First-principles data

bare AlN(10-10), gain peak (mostly the antisymmetric deformation of CH3 bonded to Al and Si) in the infrared difference spectrum (after less before, reacting groups only, field normal to the surface, 20 cm-1 line width) of the step SiMe3(NMe2) → SiMe3* + NMe2*, in-plane cell area of 0.9 nm² by r²SCAN+rVV10 (remark: not checked against measurements; the product may have lower forms) -> IR band strength gained per cell, quoted for a single line with the same peak height 3.6 km/mol
Co–Ag pair (neutral atoms, isolated), collision: head-on, energy: CM frame, electronic state: lowest found by scalar-relativistic LDA (remark: not checked against measurements) -> distance of closest approach r0 at E = 1 eV 1.784 Å, distance of closest approach r0 at E = 3 eV 1.696 Å, distance of closest approach r0 at E = 10 eV 1.523 Å, distance of closest approach r0 at E = 30 eV 1.311 Å, distance of closest approach r0 at E = 100 eV 1.054 Å, distance of closest approach r0 at E = 300 eV 0.821 Å